formula & symmetry & case & method & DOS near E_F (about ±0.2 eV) [states/eV per atom] \\
\hline
In4ISe2S & Cm & at 2 GPa & LDA & 0.392 \\